Calculated properties

Q: What does DFT-r2SCAN give for La3NiGa2 (Pnma)?
A: The principal EFG component Vzz at the Ni site is 7.73 ×10²¹ V/m², the (Vxx − Vyy)/Vzz at the Ni site is 0.05, the Ni quadrupolar coupling magnitude is 30.3 MHz and the highest Ni NQR frequency is 15.1 MHz.

Task: estimate the DFT-r2SCAN result for Y2Ir4Ga3Ge (P-4m2).
Answer: principal EFG component Vzz at the Y site 1.01 ×10²¹ V/m², (Vxx − Vyy)/Vzz at the Y site 0.43, principal EFG component Vzz at the Ge site -1.13 ×10²¹ V/m², (Vxx − Vyy)/Vzz at the Ge site 0.00, Ge quadrupolar coupling magnitude 5.34 MHz and highest Ge NQR frequency 0.891 MHz

Q: What does r2SCAN+U give for Ce2PaO4Se (P4/mmm)?
A: The principal EFG component Vzz at the O site is 0.45 ×10²¹ V/m², the (Vxx − Vyy)/Vzz at the O site is 0.17, the O quadrupolar coupling magnitude is 0.280 MHz, the highest O NQR frequency is 0.084 MHz, the principal EFG component Vzz at the Se site is -1.70 ×10²¹ V/m² and the (Vxx − Vyy)/Vzz at the Se site is 0.43.

Q: What does DFT-r2SCAN give for Ba3LaAg4 (P4/mmm)?
A: The principal EFG component Vzz at the La site is 7.51 ×10²¹ V/m², the (Vxx − Vyy)/Vzz at the La site is 0.00, the La quadrupolar coupling magnitude is 37.4 MHz and the highest La NQR frequency is 8.02 MHz.

Q: What does DFT-r2SCAN give for WRuP (Pnma)?
A: The principal EFG component Vzz at the P site is 2.73 ×10²¹ V/m² and the (Vxx − Vyy)/Vzz at the P site is 0.41.

Task: estimate the DFT-r2SCAN result for LaYRu2Ga2 (P-3m1).
Answer: principal EFG component Vzz at the Ru site 7.76 ×10²¹ V/m², (Vxx − Vyy)/Vzz at the Ru site 0.00, Ru quadrupolar coupling magnitude 86.3 MHz, highest Ru NQR frequency 25.9 MHz, principal EFG component Vzz at the Ga site 13.9 ×10²¹ V/m² and (Vxx − Vyy)/Vzz at the Ga site 0.00

Task: estimate the DFT-r2SCAN result for Sr2BiVO6 (Cmc21).
Answer: principal EFG component Vzz at the Sr site -5.28 ×10²¹ V/m², (Vxx − Vyy)/Vzz at the Sr site 0.88, Sr quadrupolar coupling magnitude 38.9 MHz, highest Sr NQR frequency 6.06 MHz, principal EFG component Vzz at the Bi site -31.3 ×10²¹ V/m² and (Vxx − Vyy)/Vzz at the Bi site 0.38

Task: estimate the r2SCAN+rVV10 result for ZrHSeI (R3m).
Answer: principal EFG component Vzz at the Zr site 1.51 ×10²¹ V/m², (Vxx − Vyy)/Vzz at the Zr site 0.00, Zr quadrupolar coupling magnitude 6.43 MHz, highest Zr NQR frequency 1.93 MHz, principal EFG component Vzz at the H site -0.52 ×10²¹ V/m² and (Vxx − Vyy)/Vzz at the H site 0.00